DFT results

cotunnite HfO2 [Pnma], In incorporated on the Hf sublattice, 1 in every 8 substituted; OFR2 (remark: doubtful: it includes the strain energy of another functional's geometry); substitution energy E_sub 7.89 eV
Ti6TaSiC4 [P-6m2], Nb incorporated on the Ta sublattice, 1 in every 4 substituted; DFT-HSE06; substitution energy E_sub 0.02 eV
Ti2ZnN MAX phase, B incorporated on the N sublattice, 1 in every 8 substituted; DFT-HSE06 (remark: doubtful: it includes the strain energy of another functional's geometry); substitution energy E_sub 2.94 eV
ordered HfSSe0.25Te0.75 [P3m1], La incorporated on the Hf sublattice (next to 3 S and 3 Se), 1 in every 12 substituted; r2SCAN+D3(BJ); substitution energy E_sub -0.32 eV
Pb4SnS3Se2 [Cm], Bi incorporated on the Se sublattice (next to 6 Pb), 1 in every 6 substituted; DFT-HSE06; substitution energy E_sub 2.44 eV
Ti3Al [P6_3/mmc], Rh incorporated on the Al sublattice, 1 in every 6 substituted; PET-OMat-S (machine-learned potential); substitution energy E_sub 0.24 eV
MgTiIrGa [F-43m], Ta incorporated on the Ti sublattice, 1 in every 16 substituted; DFT-r2SCAN; substitution energy E_sub 1.73 eV
Cu3AsS4 [I-42m], Mn incorporated on the As sublattice, 1 in every 5 substituted; DFT-PBEsol; substitution energy E_sub -1.17 eV
ordered Ga0.6Al0.4As [I-4m2], Ge incorporated on the Ga sublattice (site 2 of 2), 1 in every 9 substituted; vdW-DF3-opt2 (remark: doubtful: it includes the strain energy of another functional's geometry); substitution energy E_sub 1.39 eV
chalcopyrite AgInS2 [I-42d], Ti substituting for In, 1 in 10; DFT (LDA) (remark: doubtful: it includes the strain energy of another functional's geometry); substitution energy E_sub -1.16 eV
ordered MgS0.25Te0.75 [Pmn2_1], Cl incorporated on the S sublattice, 1 in every 4 substituted; DFT-HSE06 (remark: doubtful: it includes the strain energy of another functional's geometry); substitution energy E_sub 2.06 eV
Ta2W5 [R-3m], Mo incorporated on the W sublattice (next to 4 Ta and 4 W), 1 in every 20 substituted; DFT-HSE06; substitution energy E_sub -0.15 eV
SnPtS3Te [Cm], As incorporated on the Te sublattice (site 1 of 2), 1 in every 4 substituted; r2SCAN+D3(BJ); substitution energy E_sub 0.57 eV
ordered Cd0.5Hg0.5S [Pmc2_1], Te incorporated on the S sublattice (site 2 of 2), 1 in every 16 substituted; MS-PBEl (remark: doubtful: it includes the strain energy of another functional's geometry); substitution energy E_sub 0.20 eV
Ti3Sn [Pm-3m], Al incorporated on the Sn sublattice, 1 in every 8 substituted; optPBE-vdW; substitution energy E_sub -0.04 eV
gamma-TiAl, Cd incorporated on the Al sublattice, 1 in every 16 substituted; DFT-r2SCAN (remark: doubtful); substitution energy E_sub 1.06 eV
NbW4CN4 [P3m1], B incorporated on the N sublattice (site 2 of 4), 1 in every 16 substituted; DFT-HSE06; substitution energy E_sub -2.02 eV
Ni5GaBi [P4/mmm], Ge incorporated on the Bi sublattice, 1 in every 4 substituted; DFT-PBEsol; substitution energy E_sub -0.53 eV
Rh2PdAl3 [P4/mmm], Au incorporated on the Pd sublattice, 1 in every 4 substituted; LAK (remark: doubtful: it includes the strain energy of another functional's geometry); substitution energy E_sub 1.17 eV
ordered In0.5Ga0.5P0.875As0.125 [Cm], Cd incorporated on the In sublattice (site 1 of 4), 1 in every 12 substituted; DFT-PBEsol; substitution energy E_sub 0.87 eV
ordered In0.5Ga0.5As0.5Sb0.5 [P222_1], Se incorporated on the Sb sublattice, 1 in every 8 substituted; DFT-r2SCAN; substitution energy E_sub -0.30 eV
MgCu2In [P6_3/mmc], Au incorporated on the Cu sublattice, 1 in every 12 substituted; DFT-PBEsol; substitution energy E_sub -0.67 eV
Ni2SiO4 spinel, Se incorporated on the Ni sublattice, 1 in every 8 substituted; r2SCAN+rVV10; substitution energy E_sub 5.59 eV
Ba3Sr4O7 [Immm], Ca substituting for Sr (site 2 of 2), 1 in 8; PET-MAD-S 1.6+D3(BJ) (machine-learned potential); substitution energy E_sub 0.01 eV